Computed values

the reaction Mo((CH3)3CN)2Cl2(g) + 5 HCOOH(g) → Mo(s) + 2 CH3CN(g) + 9 HCHO(g) + 2 HCl(g) + H2O(g) / optB88-vdW//rev-vdW-DF2 (remark: this method missed its lab check, putting depositions too far uphill) / ZPE-uncorrected reaction energy (electronic energies only): 12.46 eV / ΔrG at 200 °C, pi = 1 bar for every gas: 5.37 eV / ΔrG at 300 °C, pi = 1 bar for every gas: 4.13 eV / ΔrG at 400 °C, pi = 1 bar for every gas: 2.89 eV